Simulation summary

amorphous In-Ga-O with In:Ga = 1:5, Ga atom (bonded to 4 O and 1 H; to 5 O without the defect; 1.75 Å from the defect) at an O vacancy holding one H (charge +1; as H on metal; the missing O was bonded to 3 Ga; nearest metals Ga at 1.8 Å, Ga at 1.8 Å, Ga at 2.2 Å, Ga at 3.5 Å and Ga at 3.9 Å) by DFT (r2SCAN) (remark: not checked against measurements; a learned potential made the glass; without the cell's charged background, about 0.2 eV higher per unit of positive charge; with the core hole its sign may differ) -> initial-state Ga 1s core-level binding energy shift relative to the Ga average in the defect-free film 0.43 eV, defect-induced initial-state shift in the Ga 1s binding energy of the same atom 0.80 eV